Calculated properties

Compound & Space group & Method & Remark & Result \\
\hline
W2MoSi6 & C222 & PET-OMat-S (machine-learned potential) & - & K$_{0}$ 207 GPa \\
SiGeO4 & Cmmm & PBE & - & atomic volume 8.9 Å3/atom \\
Hg2GeSe4 & Ama2 & r²SCAN & doubtful: it includes the strain energy of another functional's geometry & energy relative to the ordered I-4 structure 98.62 meV per atom \\
CdPdO$_{2}$ & #123 & MACE-MPA-0 (machine-learned potential) & - & elastic constant C$_{44}$ 12.46 GPa; Poisson's ratio (Voigt–Reuss–Hill average) 0.385 \\